Simulation summary

At the PBEsol level, defect chalcopyrite HgAl2Se4 (I-4) shows a static permittivity of 11.
At the PBE0 level, Sn3MgO4 (R3m) shows a theoretical smallest direct gap of 2.846 eV.